Calculated properties

We ran GGA-PBEsol on a random distribution of molybdenum vacancies in moly disilicide (I4/mmm) (concentration 37% on the molybdenum sublattice, 12.2 per 100 sites overall) (remark: many defects may have changed form on relaxing) and found that its smallest nearest-neighbour separation between molybdenum atoms is 3.02 Å, its minimum Mo–Si nearest-neighbor distance is 2.45 Å and its smallest nearest-neighbour separation between silicon atoms is 2.33 Å.